First-principles data

According to r2SCAN+U, orthorhombic Cs<sub>2</sub>CoSiO<sub>4</sub> (Cmc2<sub>1</sub>) has a maximum phonon frequency of 974 1/cm, a zone-center wavenumber ν<sub>LO</sub> of the highest longitudinal mode of 972 1/cm, a mean phonon frequency of 331 1/cm, a Debye characteristic temperature from the first moment of the phonon spectrum of 635 K, a largest phonon band gap of 255 1/cm and a zero-point energy of 61.5 meV atom⁻¹.

According to r2SCAN, Cs2Ti(IO3)6 (R-3) has a maximum phonon frequency of 863 1/cm, a mean phonon frequency of 323 1/cm, a Debye characteristic temperature from the first moment of the phonon spectrum of 620 K, a largest phonon band gap of 152 1/cm, a zero-point energy of 60.1 meV atom⁻¹ and a specific heat capacity at constant volume c<sub>V</sub> (T = 298 K) of 0.388 J g⁻¹ K⁻¹.

According to r2SCAN+U, triclinic BaVF<sub>6</sub> (P-1) has a maximum phonon frequency of 703 1/cm, a zone-center wavenumber ν<sub>LO</sub> of the highest longitudinal mode of 703 1/cm, a mean phonon frequency of 268 1/cm, a Debye characteristic temperature from the first moment of the phonon spectrum of 514 K, a largest phonon band gap of 52 1/cm and a zero-point energy of 49.8 meV atom⁻¹.

At the r2SCAN level, tetragonal GeO<sub>2</sub> shows a maximum phonon frequency of 855 1/cm, a mean phonon frequency of 455 1/cm, a Debye characteristic temperature from the first moment of the phonon spectrum of 873 K, a largest phonon band gap of 20 1/cm, a zero-point energy of 84.6 meV atom⁻¹ and a specific heat capacity at constant volume c<sub>V</sub> (T = 298 K) of 0.482 J g⁻¹ K⁻¹. As measured, it has a Debye temperature of 870 K (tetragonal).